- tetragonal (P42/nmc) Hf0.5Zr0.5O2 with Ag on 6.25% of the cation sites and compensating vacancies on 4.69% of the O sites, stress-free, one quasi-random Hf15Zr15Ag2O61 cell: r²SCAN+rVV10 (remark: the tetragonal cell is distorted, and is tetragonal only on average) average QTAIM atomic charge of Ag 0.67 e, average QTAIM atomic charge of Hf 2.73 e, average QTAIM atomic charge of Zr 2.69 e, average QTAIM atomic charge of O -1.35 e
- interstitial hydrogen near the GeO$_2$/Ge(111) heterointerface, z = 5.8 Å into a-GeO$_2$ (z = 0 at interface 1), nearest bonded atoms 1 O at q = +1 and 1 O at q = -1: HSE06 (remark: one site in one model; its depth differs with its charge) total spin moment in charge state +1 0.00 Bohr magnetons, H–O bond length, the shortest bond of the H atom, in charge state +1 1.017 Å, intrinsic atomic orbital (IAO) partial charge of H in charge state +1 0.40 e
- HfO$_2$ (polar orthorhombic, No. 29) doped with Al on 3.12% of cation sites and H on 1.56% of anion sites, zero stress, single Hf$_{31}$AlO$_{63}$H SQS, homogeneous polarization switching via the tetragonal phase: r²SCAN+rVV10 (remark: this method missed its lab check; the tetragonal structure is distorted; real films switch at far lower fields) intrinsic E$_c$ from the steepest slope of the path (forward) 19.5 MV/cm, intrinsic coercive field from the maximum slope of the switching path, backward 17.0 MV/cm
- amorphous In-Zn oxide (In:Zn = 1:1), O atom (bonded to 3 In and 1 Zn; 3.43 Å from the defect) at interstitial H (charge +1; as a hydroxyl; nearest metals In at 2.4 Å, Zn at 2.4 Å, In at 2.7 Å, Zn at 2.7 Å and In at 2.7 Å): r2SCAN (remark: not checked against measurements; a learned potential made the glass; without the cell's charged background, about 0.2 eV higher per unit of positive charge; with the core hole its sign may differ) initial-state O 1s binding energy relative to the average for oxygen in the defect-free film -0.28 eV, initial-state O 1s core-level binding energy shift relative to the same atom in the defect-free structure -0.02 eV
- amorphous In-Ga oxide (In:Ga = 1:2), O atom (bonded to 1 In and 2 Ga; 3.19 Å from the defect) at an O vacancy (charge 0; the missing O was bonded to 2 Ga; nearest metals Ga at 1.6 Å, Ga at 1.7 Å, Ga at 2.6 Å, In at 3.3 Å and In at 3.5 Å): r2SCAN (remark: such values missed their lab check; a learned potential made the glass) ¹⁷O quadrupole coupling C_Q (eQV_zz/h) 5.08 MHz, quadrupolar asymmetry 0.31
- a-InGaZnO$_4$ (6.9 OH/nm²), reaction O-H* + SnCl4 → O-SnCl3* + HCl (first ligand exchange), A$_{cell}$ = 1.16 nm²: rev-vdW-DF2//r²SCAN+rVV10 (remark: not checked against measurements; one patch of a glass that a learned potential made) adsorption energy E$_{ads}$ of the reactant (negative = exothermic) -1.69 eV
- Ir(cod)* + O* → Ir(cyclo[CH$_2$CH$_2$CHCHCH$_2$CHCHCH])* + OH* on Ir(100), cod: 1,5-cyclooctadiene: optB88-vdW//rev-vdW-DF2 (remark: this method puts whole depositions too far uphill) ΔE of reaction with adsorbates at infinite separation -0.04 eV
- amorphous multicomponent oxide with In, Ga and Zn cations in a mole ratio of 1:3:6, Ga atom (bonded to 4 O; 2.48 Å from the defect) at interstitial H (charge -1; as a hydroxyl; nearest metals Zn at 2.5 Å, Ga at 2.5 Å, Zn at 2.5 Å, Ga at 2.7 Å and Zn at 3.0 Å): r2SCAN (remark: such values missed their lab check; a learned potential made the glass; metals trap two of the electrons, and in HSE06 such forms are almost never as stable as charge +1; includes a lasting rearrangement of the glass) gallium-71 quadrupolar coupling C_Q 17.0 MHz, quadrupolar asymmetry 0.26
- single iron adatom on the hydrogen-terminated (111) surface of silicon (one hydrogen atom per top-layer atom), surface reactions not excluded: r²SCAN+rVV10 (remark: this method missed its lab check; an atom lies within the surface; it reacts with the surface, and a lower structure may well be missing) energy gain on adsorption of an isolated atom, E(slab) + E(free atom) − E(adatom/slab) 3.21 eV
- β-Si3N4(0001) with 6.0 NH2 and 6.0 NH per nm², C atom (in C12H29N3Ta; bonded to N and 3 C) of the adsorbed product of the step N-H* + Ta(NtBu)(NEt2)3 → N-Ta(NtBu)(NEt2)2* + HNEt2, coverage 0.67 per nm²: HSE06 ΔSCF on r²SCAN+rVV10 geometries (remark: its lab check passed, but had no case like this; the product may have lower forms) E$_B$(C 1s) (adsorbate-free surface E$_{vac}$ = 0, calibrated to one experimental line) 290.20 eV
- clean Ge(111)-2x2, adatom model, reaction SiHCl3(g) → SiCl3* + H* (dissociative adsorption; SiCl3 goes to the Ge rest atom and H to the Ge adatom) at an adatom and the nearest rest atom (bare Ge and bare Ge), in-plane supercell area 1.66 nm²: transition-state theory on HSE06-D3(BJ)//r²SCAN+rVV10 (remark: r2SCAN+rVV10 missed its lab check on barriers) base-10 logarithm of the per-site rate (s⁻¹, per free site) of barrier crossing from the gas at 1 Torr and 300 °C 1.1, base-10 logarithm of the per-site rate (s⁻¹, per free site) of barrier crossing from the gas at 1 Torr and 400 °C 1.1, base-10 logarithm of the per-site rate (s⁻¹, per free site) of barrier crossing from the gas at 1 Torr and 500 °C 1.1, log10 k (s⁻¹) for barrier crossing from the adsorbed state, 300 °C 7.1, log10 k (s⁻¹) for barrier crossing from the adsorbed state, 400 °C 7.8, log10 k (s⁻¹) for barrier crossing from the adsorbed state, 500 °C 8.3
- the reactant complex of the gas-phase protolysis In(OH)2F + H2O → In(OH)3 + HF, singlet: PBE0-D3(BJ)//ωB97X-D3(BJ) (remark: not checked against measurements) H$_{rel}$ (298 K, separated reactants as zero) -71.7 kJ/mol
- sinoite (Si$_2$N$_2$O), substitutional Al on the Si site neighboring substitutional P on the Si site, charge -1, spin 1/2, about C1 symmetry, nucleus: Al with 1 O at 1.78 Å and 3 N at 1.82 to 1.84 Å, part of the defect, 2.9 Å from the atom with the most spin: DD-PBE0 on HSE06 geometries (remark: this charge is never the stable one; the isotropic part lacks core polarization) isotropic component of the aluminum-27 hyperfine interaction -10.4 MHz, ²⁷Al anisotropic hyperfine constant b (A∥ = a + 2b) 0.31 MHz
- Al(CH$_3$)$_2$Cl adsorbed on the CH$_2$CHCH$_2$-precovered (3.0 nm⁻²), Al/Rh-terminated RhAl(110) surface, slab cell with a surface area of 1.01 nm²: optB88-vdW//rev-vdW-DF2 (remark: the same calculation in rev-vdW-DF2 missed its lab check on clean surfaces) ΔE$_{ads}$ (negative for stable adsorption) -1.52 eV, coverage-induced change in adsorption energy from the clean surface (positive if weaker) 0.04 eV
- m-HfO$_2$ (001) slab in vacuum (P21/c, 6 cation layers), unpassivated slab, 2×1 in-plane supercell, 1 Ce in place of Hf per 53 Å², dopants in the outermost cation plane: r²SCAN+rVV10 (remark: this method missed its lab check) ΔE$_{seg}$(Ce) relative to the middle of the film, < 0 if favorable -1.396 eV per Ce
- amorphous Ga2O3, O atom (bonded to 3 Ga; 3.97 Å from the defect) (the lower in coupling of 2 such) at interstitial H (charge -1; as a hydroxyl; nearest metals Ga at 2.4 Å, Ga at 2.6 Å, Ga at 2.6 Å, Ga at 2.7 Å and Ga at 2.8 Å): r2SCAN (remark: such values missed their lab check; a learned potential made the glass; metals trap two of the electrons; includes a lasting rearrangement of the glass) ¹⁷O quadrupole coupling C_Q (eQV_zz/h) 4.86 MHz, quadrupolar asymmetry 0.20